Calculated properties

Within GFN1-xTB (tight binding), ZrTi3Se12 [Cm] (-1% uniaxial strain along [100]) is found to have a density of electronic states g(E) within roughly 0.4 eV on either side of the Fermi level of 0.637 states/eV per atom.